DFT results

Ba₂CaH₆ in Fm-3m
functional: optB88-vdW
mean electron mass: 0.39 m_e

Pb₃ZnS₂Se₂ in R3m
functional: r2SCAN meta-GGA
mean electron mass: 0.27 m_e

RbKAs₂F₈ in C2
functional: r2SCAN meta-GGA
mean electron mass: 1.62 m_e

In₂AlGaSe₆ in P1
functional: vdW-DF2
mean electron mass: 0.13 m_e

HgSnSe in P3m1
functional: MS-PBEl
remark: doubtful: the gap is so narrow that the bands may be inverted
mean electron mass: 0.23 m_e

Ba2Sr4Se3Te3 in C2/m
functional: vdW-DF3-opt1
remark: doubtful
mean electron mass: 0.36 m_e

Ba₂HfS₂Se₂ in I4/mmm
functional: rVV10+SOC
remark: doubtful
mean electron mass: 0.27 m_e

Cd₂HgSeTe₂ in Imm2
functional: r2SCAN meta-GGA
mean electron mass: 0.04 m_e

Ba₂SiGeO₆ in P2₁
functional: r2SCAN meta-GGA
mean electron mass: 0.44 m_e

In2Ga2SSe3 in Pm
functional: HLE17
mean electron mass: 0.20 m_e

CsMgAgSe₂ in Cmme
functional: r2SCAN meta-GGA
mean electron mass: 0.38 m_e

In₂SeBr₄ in I4/mmm
functional: DFT-LDA
mean electron mass: 0.48 m_e

BeLi₂SiTe₄ in I-4
functional: GGA-PBEsol
mean electron mass: 0.56 m_e

Sr₃GeO in Imma
functional: HSE06 hybrid DFT
mean electron mass: 0.14 m_e

LiY₂C₃O₉F in P-6m2
functional: TASK
mean electron mass: 1.88 m_e

Li2HgGeS2Se2 in C2
functional: DFT-LDA
mean electron mass: 0.17 m_e

BaSrLa₄Ca₂O₁₀ in I422
functional: r2SCAN meta-GGA
mean electron mass: 0.79 m_e

Ca3BBiO3 in P63/mmc
functional: SCAN+rVV10
remark: doubtful
mean electron mass: 0.21 m_e

CuInSiSe₄ in I-4
functional: r2SCAN meta-GGA
mean electron mass: 0.19 m_e

CsScSe₂ in P-3m1
functional: LDA+SOC
mean electron mass: 0.58 m_e

Sc₂YN₃ in Immm
functional: M11-L
remark: doubtful
mean electron mass: 0.29 m_e

GaPSSe₃ in P1
functional: DFT-LDA
mean electron mass: 0.59 m_e

CsLi₂Bi in Pmmn
functional: rMS-RPBEl
mean electron mass: 0.15 m_e

B₂CSe in I-42d
functional: HSE06 hybrid DFT
mean electron mass: 0.32 m_e

NaPS₂ in C2/c
functional: TASK
remark: doubtful
mean electron mass: 0.81 m_e

K₄AuCl₃ in Pm-3m
functional: r2SCAN meta-GGA
mean electron mass: 0.66 m_e

KAl₂NbO₆ in R3
functional: r2SCAN meta-GGA
mean electron mass: 2.04 m_e

K2Na2STe in P4mm
functional: HLE17
mean electron mass: 0.35 m_e

LuInN₂ in I4₁/amd
functional: GGA-PBEsol
mean electron mass: 0.14 m_e

Mg₃CdZn₂O₆ in P3m1
functional: GGA-PBEsol
mean electron mass: 0.28 m_e

AlGa2P2Sb in Cm
functional: r2SCAN meta-GGA
mean electron mass: 0.26 m_e

Be₂CdZn₃Se₆ in P3m1
functional: GGA-PBEsol
mean electron mass: 0.13 m_e